GGA-PBEsol run on wurtzite-type GaN with dysprosium substituted on 16.7% of the cation sites, 0 GPa, Ga40Dy8N48 quasirandom supercell, single configuration, one polar domain (remark: not checked against measurements) finished: C11 = 274 GPa, C12 = 126 GPa, C13 = 109 GPa, C33 = 271 GPa, C44 = 72 GPa
GGA-PBEsol run on wurtzite-type GaN with boron substituted on 8.33% of the cation sites, (0001) film, ε_xx = ε_yy = -2%, single SQS cell (Ga44B4N48), single ferroelectric domain (remark: not checked against measurements) finished: C11 = 401 GPa, C12 = 164 GPa, C13 = 106 GPa, C33 = 434 GPa, C44 = 95 GPa
HSE run on polar orthorhombic (Pca21) HfO2 with Al on 6.25% of the cation sites, Ti on 3.12% of the cation sites and compensating vacancies on 1.56% of the O sites, stress-free, one quasi-random Hf29Al2TiO63 cell, single domain, axis 1 the long one and 3 along the polarization as counted from fluorite (remark: not checked against measurements) finished: C11 = 274 GPa, C22 = 397 GPa, C33 = 403 GPa, C23 = 131 GPa, C13 = 77 GPa, C12 = 113 GPa
r²SCAN run on wurtzite-type GaN with boron substituted on 16.7% of the cation sites, (0001) film, ε_xx = ε_yy = +1%, single SQS cell (Ga40B8N48), single ferroelectric domain (remark: not checked against measurements; linear only in small strains) finished: C11 = 376 GPa, C12 = 124 GPa, C13 = 95 GPa, C33 = 371 GPa, C44 = 109 GPa
r²SCAN run on wurtzite-type AlN with lutetium substituted on 8.33% of the cation sites, (0001) film, ε_xx = ε_yy = 0%, single SQS cell (Al44Lu4N48), single ferroelectric domain (remark: not checked against measurements) finished: C11 = 367 GPa, C12 = 139 GPa, C13 = 115 GPa, C33 = 330 GPa, C44 = 113 GPa
r2SCAN+rVV10 run on Ba- and Nb-codoped o-ZrO2 (Pca2₁), Ba at 3.12% and Nb at 6.25% of the cation sublattice, cell and ions relaxed to zero stress, single Zr29Nb2BaO64 SQS cell, single-domain state, 1 along the long axis, 3 along P measured from the fluorite phase (remark: not checked against measurements) finished: C11 = 337 GPa, C22 = 362 GPa, C33 = 338 GPa, C23 = 119 GPa, C13 = 96 GPa, C12 = 133 GPa
r²SCAN run on ZrO2 (polar orthorhombic Pca2₁) doped with Sm on 12.5% of the cation sublattice and charge-balanced by vacancies on 3.12% of O sites, cell and ions relaxed to zero stress, single Zr28Sm4O62 SQS cell, single-domain state, 1 along the long axis, 3 along P measured from the fluorite phase (remark: not checked against measurements; a more distorted form of the stress-free polar phase is lower) finished: C11 = 313 GPa, C22 = 353 GPa, C33 = 369 GPa, C23 = 133 GPa, C13 = 111 GPa, C12 = 130 GPa
DFT-LDA run on o-HfO2 (Pca2₁, polar), (111) film, -2% biaxial strain, single domain, axis 1 = long axis, axis 3 ∥ P (fluorite reference) (remark: not checked against measurements) finished: C11 = 477 GPa, C22 = 435 GPa, C33 = 403 GPa, C23 = 152 GPa, C13 = 159 GPa, C12 = 205 GPa